Computed values

## AgCu3O2 (space group R-3m)
MACE-MPA-0+D3(BJ) (machine-learned potential) results
G_H: 5.49 GPa
Young's modulus (Voigt–Reuss–Hill average): 16.16 GPa
C11: 108.7 GPa
C12: 77.83 GPa
C13: 83.25 GPa
C33: 115.0 GPa

## ordered Hf0.75Zr0.25N (space group C2/c, no. 15)
PET-OMAD-S (machine-learned potential) results
G_H: 149.0 GPa
Young's modulus (Voigt–Reuss–Hill average): 375.2 GPa
maximum zone-centre vibrational frequency of the computational cell: 562.7 cm^-1
energy difference ΔE with respect to the C2/m arrangement having 42% dissimilar-atom pairs: 0.251 meV/atom
polycrystalline Poisson's ratio ν (Hill average): 0.259
longitudinal sound speed in the polycrystalline material: 6.089 km/s

## lonsdaleite germanium
PBE results
remark: doubtful
G_H: 42.80 GPa
Young's modulus (Voigt–Reuss–Hill average): 103.4 GPa
C11: 118.6 GPa
C12: 29.99 GPa
C13: 23.60 GPa
C33: 140.1 GPa
experiment: Ge (Fd-3m): shear modulus 54.8 GPa, Young's modulus 132 GPa

## ordered NaIn0.5Al0.5 (space group F-43m, no. 216), in the unit cell of Na2InGa
SevenNet-l3i5 (machine-learned potential) results
G_H: 8.02 GPa
Young's modulus (Voigt–Reuss–Hill average): 21.93 GPa
C11: 32.71 GPa
C12: 25.09 GPa
C44: 13.13 GPa
polycrystalline Poisson's ratio ν (Hill average): 0.368